First-principles data

DFT-r2SCAN gives C18H12N2S2 (space group No. 5) a r2SCAN gap without the coupling of 3.26 eV.
DFT-r2SCAN gives In3I2Cl (space group No. 139) a r2SCAN gap without the coupling of 1.05 eV.